LiCuO2 (R-3m) was studied in spin-polarised G0W0@HSE06 (with r2SCAN+U's spin-orbit coupling added), where its conduction band edge spin splitting (HSE06+G0W0 with SOC) equals 0.00 eV, its HSE06+G0W0 band gap with spin-orbit coupling equals 3.00 eV and its energy of the lowest unoccupied d state above the CBM (G0W0 on HSE06, with SOC) equals 0.00 eV.
ZrAu₂OSe₄ (P2₁/m) was studied in r2SCAN+rVV10, where its calculated density equals 7.40 g/cm^3, its E_compound − E_competing phases equals 91 meV/atom, its cohesive energy equals 4.38 eV/atom and its N(EF) equals 0.08 per eV per atom.
Within r2SCAN+U, V₂MgCuO₆ (Amm2) is found to have a formation energy per atom of -2.25 eV/atom.
SrGa2Se4 (I422) was studied in hybrid DFT (HSE06), where its calculated Eg^dir equals 2.98 eV and its calculated band gap including spin-orbit coupling equals 2.66 eV.
Sc₂₂Zn₁₇O₂₄ (P-3) (without spin polarization) was studied in DFT (r2SCAN), where its calculated density equals 4.81 g/cm^3, its cohesive energy equals 5.39 eV/atom and its N(EF) equals 0.235 per eV per atom.
Within DFT (r2SCAN), CaMo (P21/m) is found to have a maximum on-site magnetic moment of 0.20 Bohr magnetons, a net magnetization of 0.02 T and a Fermi-level spin polarization magnitude of 5 %.
Co₃Fe₂Ge (P-3m1) was studied in DFT (r2SCAN), where its maximum on-site magnetic moment equals 3.14 Bohr magnetons, its net magnetization equals 1.84 T, its Fermi-level spin polarization magnitude equals 71 % and its energy gain of the FM state over the most stable alternative spin configuration equals 99 meV per magnetic atom.
LiAg2VO4 (C2221) was studied in DFT (r2SCAN), where its formation energy per atom equals -1.67 eV/atom.
Mg2Mn3Si (C2) was studied in DFT (r2SCAN), where its maximum on-site magnetic moment equals 3.40 Bohr magnetons, its net magnetization equals 0.00 T, its Fermi-level spin polarization magnitude equals 0.00 % and its energy gain of the FM state over the most stable alternative spin configuration equals -51 meV per magnetic atom.
Within DFT (r2SCAN), LaScHfO5 (P212121) is found to have a calculated Eg^dir of 4.98 eV.
InRhNi₂ (F-43m) (double counting: fixed, bands: r2scan, kelvin: 600) was studied in r2SCAN+DMFT at 600 K with a fixed double counting, where its proportion of states on the magnetic ions at the poorer edge of the DMFT band gap, defined as 0 if the gap is absent or set by a broad band equals 0.00 %.
AuPd₆Fe(100) surface (P4/mmm) was studied in DFT (r2SCAN), where its surface energy equals 1.69 J m-2.
RaTe (Cmcm) was studied in DFT (r2SCAN), where its calculated Eg^dir equals 2.04 eV.
SnNbO3F (P21/c) was studied in G0W0 with the Bethe-Salpeter equation (from r2SCAN) (remark: estimated for the indirect exciton, with the direct one at 3.35 eV), where its calculated optical band gap (G0W0-BSE) equals 3.21 eV.
Within DFT (r2SCAN), Co3Ga2Ge (Cmmm) is found to have a modulus of rigidity of 79 GPa and an elastic modulus of 208 GPa.
Mn₄SiO₁₀ (P-42₁m) was studied in r2SCAN+U, where its modulus of rigidity equals 141 GPa and its elastic modulus equals 357 GPa.